r²SCAN predicts that N8Nb3Zr5 (Im-3m) has a volumetric mass density of 7.62 g/cm3, an E_compound − E_competing phases of 93 meV per atom, an E_coh per atom of 7.01 eV atom⁻¹ and a N(EF) of 0.34 per eV per atom. r²SCAN predicts that Mg5Pt11Ge2 (P4/mmm) has a volumetric mass density of 14.10 g/cm3, an E_coh per atom of 5.05 eV atom⁻¹ and a N(EF) of 0.28 per eV per atom. r2SCAN+D4 gives MoNbS2Sb3Se2 (P-1) a volumetric mass density of 5.90 g/cm3, an E_compound − E_competing phases of 63 meV per atom and a N(EF) of 0.28 per eV per atom. r²SCAN gives C2HfNb2 (Immm) a volumetric mass density of 9.28 g/cm3, an E_compound − E_competing phases of 45 meV per atom, an E_coh per atom of 7.63 eV atom⁻¹ and a N(EF) of 0.27 per eV per atom. r2SCAN+U predicts that Na2Ni7O14 (R-3) has a volumetric mass density of 4.25 g/cm3 and an E_compound − E_competing phases of 68 meV per atom. r²SCAN gives Pt3Sb2 (Ibam) (spin polarization neglected) a volumetric mass density of 14.25 g/cm3, an E_coh per atom of 4.81 eV atom⁻¹ and a N(EF) of 0.25 per eV per atom. r²SCAN predicts that Ti3Co4Be7Si (Immm) has a volumetric mass density of 5.00 g/cm3, an E_compound − E_competing phases of 20 meV per atom, an E_coh per atom of 4.65 eV atom⁻¹ and a N(EF) of 0.48 per eV per atom. GGA-PBEsol predicts that B48BaMg27 (P-62m) has a volumetric mass density of 2.59 g/cm3, an E_compound − E_competing phases of 40 meV per atom and a N(EF) of 0.28 per eV per atom. As measured, Al4Mn (phase not stated) has a density of 3.624 g/cm³ (X-ray). r²SCAN gives Al4Mn (Im-3m) a volumetric mass density of 3.03 g/cm3, an E_compound − E_competing phases of 174 meV per atom, an E_coh per atom of 3.53 eV atom⁻¹ and a N(EF) of 0.28 per eV per atom. r²SCAN gives V7Mn6Fe2 (P4/mmm) a volumetric mass density of 6.77 g/cm3, an E_compound − E_competing phases of 12 meV per atom, an E_coh per atom of 4.29 eV atom⁻¹ and a N(EF) of 0.53 per eV per atom. r2SCAN+U+rVV10 predicts that NaNi2O6Sc (C2/m) has a volumetric mass density of 3.88 g/cm3 and an E_compound − E_competing phases of 127 meV per atom. r²SCAN gives Au2CuTi5 (P4/mmm) a volumetric mass density of 8.83 g/cm3, an E_compound − E_competing phases of 161 meV per atom, an E_coh per atom of 4.47 eV atom⁻¹ and a N(EF) of 0.75 per eV per atom.